cubic ZrAuCuZn (F-43m) by r2SCAN+SOC => near-Fermi-level density of states (DOS, window half-width ≈ 0.2 eV) 0.353 states/eV per atom, average v_F 5.355 10⁵ m/s
cubic RhGa (Pm-3m), on the lattice of CoGa by GGA-PBEsol => bulk resistivity at room temperature 6 μΩ·cm
ZrPtNiCu (Pmmm) by GGA-PBEsol => Poisson's ratio (Hill) 0.380, polycrystalline longitudinal sound velocity 4.642 km/s, v_t (polycrystal) 2.039 km/s, Debye temperature (elastic) 282.2 K
α-mercury sulfide, +2.25% shear strain between [0001] and [1-100] by HSE06+D3 => average nearest-neighbor distance ⟨d_NN⟩ 2.365 Å, distance from sulfur to the closest atom in its first coordination shell 2.360 Å, maximum first-shell bond length around sulfur 2.370 Å